The Co$_\text{Si}$ defect in 4H-CSi [P6$_3$mc] (4H, charge state -2, S = 3/2, hexagonal Si site, approximately C_3v symmetry) was studied in PBEsol on HSE06 geometries, where its combined contribution of all carbon atoms to the net spin magnetisation equals 0.69 electrons, its combined contribution of all cobalt atoms to the net spin magnetisation equals 2.02 electrons and its combined contribution of all silicon atoms to the net spin magnetisation equals 0.30 electrons.